Relaxed structures from a DFT study of Re on Ta's site at the ⟨100⟩ edge dislocation in Ta (Im-3m)

They can include metastable forms and reference structures, such as a clean host or a free molecule. Learned potentials proposed many of the starting structures, and made any amorphous part.

The defect in the perfect supercell (ReTa251), relaxed in PBEsol with the first 46 atoms held:
252
Lattice="22.9729 0 0 11.4865 20.8855 0 0 0 9.2825" pbc="T T T"
Ta 11.487 2.321 0
Ta 11.487 6.962 0
Ta 6.564 9.283 0
Ta 9.846 9.283 0
Ta 13.127 9.283 0
Ta 18.05 11.603 0
Ta 21.332 11.603 0
Ta 24.614 11.603 0
Ta 22.973 13.924 0
Ta 22.973 18.565 0
Ta 11.487 0 2.321
Ta 11.487 4.641 2.321
Ta 9.846 6.962 2.321
Ta 13.127 6.962 2.321
Ta 8.205 9.283 2.321
Ta 11.487 9.283 2.321
Ta 14.768 9.283 2.321
Ta 19.691 11.603 2.321
Ta 22.973 11.603 2.321
Ta 26.255 11.603 2.321
Ta 21.332 13.924 2.321
Ta 24.614 13.924 2.321
Ta 22.973 16.244 2.321
Ta 11.487 2.321 4.641
Ta 11.487 6.962 4.641
Ta 6.564 9.283 4.641
Ta 9.846 9.283 4.641
Ta 13.127 9.283 4.641
Ta 18.05 11.603 4.641
Ta 21.332 11.603 4.641
Ta 24.614 11.603 4.641
Ta 22.973 13.924 4.641
Ta 22.973 18.565 4.641
Ta 11.487 0 6.962
Ta 11.487 4.641 6.962
Ta 9.846 6.962 6.962
Ta 13.127 6.962 6.962
Ta 8.205 9.283 6.962
Ta 11.487 9.283 6.962
Ta 14.768 9.283 6.962
Ta 19.691 11.603 6.962
Ta 22.973 11.603 6.962
Ta 26.255 11.603 6.962
Ta 21.332 13.924 6.962
Ta 24.614 13.924 6.962
Ta 22.973 16.244 6.962
Re 0.001 0.001 0
Ta 3.302 0 0.001
Ta 6.564 0 0.001
Ta 9.844 0 0
Ta 13.13 0 0
Ta 16.409 0 0
Ta 19.671 0.001 0
Ta 1.603 2.268 0
Ta 4.916 2.318 0.001
Ta 8.206 2.321 0.001
Ta 14.769 2.32 0
Ta 18.057 2.319 0
Ta 21.369 2.267 0
Ta 3.273 4.628 0.001
Ta 6.56 4.638 0
Ta 9.845 4.641 0
Ta 13.129 4.641 0
Ta 16.413 4.638 0
Ta 19.7 4.628 0
Ta 22.973 4.629 -0.001
Ta 4.921 6.959 -0.001
Ta 8.204 6.961 0
Ta 14.769 6.961 0
Ta 18.052 6.959 0.001
Ta 21.332 6.957 -0.001
Ta 24.613 6.956 0
Ta 16.41 9.281 0
Ta 19.691 9.281 0
Ta 22.973 9.28 0
Ta 26.255 9.281 0
Ta 8.205 11.605 0.001
Ta 11.487 11.606 0.001
Ta 14.769 11.604 0
Ta 27.897 11.605 0
Ta 9.847 13.93 0.001
Ta 13.128 13.929 0.001
Ta 16.407 13.927 0
Ta 19.69 13.925 0
Ta 26.256 13.925 0
Ta 29.54 13.928 0.001
Ta 18.047 16.248 0
Ta 21.331 16.245 0
Ta 24.615 16.245 0
Ta 27.9 16.248 0
Ta 11.487 16.257 0.001
Ta 14.76 16.258 0.001
Ta 31.187 16.259 0
Ta 13.091 18.62 0.001
Ta 16.403 18.567 0
Ta 19.692 18.566 0
Ta 26.254 18.565 0
Ta 29.544 18.568 0
Ta 32.858 18.619 0.001
Ta 1.604 0.001 2.274
Ta 4.915 0.001 2.322
Ta 8.206 0.001 2.322
Ta 14.767 -0.001 2.322
Ta 18.059 0 2.321
Ta 21.368 0 2.275
Ta 3.271 2.314 2.318
Ta 6.558 2.318 2.32
Ta 9.845 2.322 2.322
Ta 13.129 2.321 2.321
Ta 16.415 2.317 2.319
Ta 19.702 2.313 2.317
Ta 22.972 2.334 2.337
Ta 4.918 4.638 2.319
Ta 8.201 4.64 2.322
Ta 14.772 4.64 2.321
Ta 18.056 4.637 2.319
Ta 21.333 4.638 2.316
Ta 24.612 4.638 2.315
Ta 6.562 6.961 2.32
Ta 16.411 6.96 2.321
Ta 19.692 6.958 2.32
Ta 22.973 6.956 2.321
Ta 26.254 6.959 2.32
Ta 18.05 9.282 2.321
Ta 21.332 9.28 2.32
Ta 24.614 9.28 2.319
Ta 27.896 9.282 2.32
Ta 6.564 11.604 2.321
Ta 9.846 11.605 2.32
Ta 13.128 11.606 2.32
Ta 16.409 11.604 2.321
Ta 8.206 13.927 2.321
Ta 11.487 13.93 2.322
Ta 14.768 13.928 2.32
Ta 18.049 13.926 2.32
Ta 27.897 13.926 2.32
Ta 9.847 16.248 2.316
Ta 13.128 16.249 2.317
Ta 16.404 16.249 2.319
Ta 19.688 16.245 2.321
Ta 26.259 16.246 2.321
Ta 29.542 16.249 2.319
Ta 11.488 18.551 2.339
Ta 14.758 18.573 2.318
Ta 18.045 18.568 2.32
Ta 21.331 18.564 2.322
Ta 24.615 18.564 2.321
Ta 27.902 18.568 2.319
Ta 31.189 18.572 2.318
Ta 0 0 4.642
Ta 3.263 0.003 4.64
Ta 6.557 0.001 4.642
Ta 9.845 0 4.642
Ta 13.129 0 4.641
Ta 16.416 -0.001 4.641
Ta 19.71 -0.002 4.643
Ta 1.638 2.315 4.641
Ta 4.915 2.315 4.642
Ta 8.2 2.32 4.641
Ta 14.774 2.319 4.641
Ta 18.059 2.314 4.641
Ta 21.334 2.314 4.642
Ta 3.276 4.636 4.641
Ta 6.559 4.638 4.641
Ta 9.845 4.64 4.641
Ta 13.129 4.64 4.641
Ta 16.415 4.638 4.641
Ta 19.698 4.636 4.641
Ta 22.972 4.646 4.641
Ta 4.922 6.959 4.641
Ta 8.203 6.96 4.641
Ta 14.771 6.96 4.641
Ta 18.052 6.959 4.642
Ta 21.33 6.966 4.641
Ta 24.615 6.965 4.641
Ta 16.409 9.283 4.642
Ta 19.691 9.283 4.641
Ta 22.974 9.283 4.641
Ta 26.255 9.282 4.641
Ta 8.205 11.604 4.642
Ta 11.486 11.603 4.641
Ta 14.768 11.604 4.641
Ta 27.896 11.603 4.642
Ta 9.845 13.921 4.642
Ta 13.13 13.92 4.642
Ta 16.407 13.927 4.641
Ta 19.689 13.925 4.641
Ta 26.257 13.926 4.641
Ta 29.538 13.927 4.641
Ta 11.488 16.241 4.643
Ta 18.045 16.249 4.641
Ta 21.331 16.246 4.642
Ta 24.615 16.245 4.641
Ta 27.901 16.248 4.641
Ta 31.185 16.25 4.642
Ta 14.762 16.251 4.641
Ta 13.126 18.573 4.642
Ta 16.401 18.572 4.641
Ta 19.686 18.567 4.641
Ta 26.26 18.566 4.641
Ta 29.546 18.571 4.641
Ta 32.822 18.572 4.642
Ta 22.972 2.335 6.944
Ta 11.488 18.552 6.946
Ta 1.605 0.001 7.009
Ta 4.915 0.001 6.961
Ta 8.206 0.001 6.961
Ta 14.767 0 6.961
Ta 18.058 0 6.96
Ta 21.37 0 7.01
Ta 3.272 2.314 6.965
Ta 6.558 2.318 6.964
Ta 9.845 2.321 6.961
Ta 13.129 2.321 6.961
Ta 16.415 2.317 6.963
Ta 19.702 2.314 6.965
Ta 4.918 4.637 6.964
Ta 8.201 4.64 6.962
Ta 14.772 4.64 6.961
Ta 18.055 4.637 6.964
Ta 21.332 4.638 6.966
Ta 24.613 4.638 6.967
Ta 6.563 6.96 6.963
Ta 16.411 6.96 6.963
Ta 19.692 6.958 6.962
Ta 22.973 6.957 6.96
Ta 26.254 6.959 6.962
Ta 18.05 9.281 6.962
Ta 21.332 9.28 6.963
Ta 24.614 9.281 6.963
Ta 27.896 9.282 6.962
Ta 6.564 11.604 6.963
Ta 9.846 11.606 6.964
Ta 13.128 11.606 6.963
Ta 16.409 11.604 6.962
Ta 8.206 13.927 6.963
Ta 11.487 13.93 6.961
Ta 14.768 13.928 6.963
Ta 18.048 13.926 6.962
Ta 27.898 13.925 6.963
Ta 9.847 16.248 6.968
Ta 13.127 16.249 6.968
Ta 16.404 16.249 6.964
Ta 19.688 16.246 6.962
Ta 26.259 16.246 6.961
Ta 29.543 16.249 6.964
Ta 14.758 18.573 6.966
Ta 18.045 18.569 6.963
Ta 21.331 18.565 6.961
Ta 24.614 18.564 6.961
Ta 27.902 18.568 6.963
Ta 31.189 18.572 6.965
